DFT results

Q: What does r²SCAN give for Cs$_3$AuHg in R3c, no. 161?
A: The total magnetic moment per atom is 0.00 Bohr magnetons per atom.

Q: What does a learned potential, quasi-harmonic to first order, on a structure that the potential relaxed and DFT didn't give for Ni3Ga4Si3 in Im-3m?
A: The MLIP-predicted c-axis CTE at 300 K is 16.2 ×10⁻⁶ K⁻¹.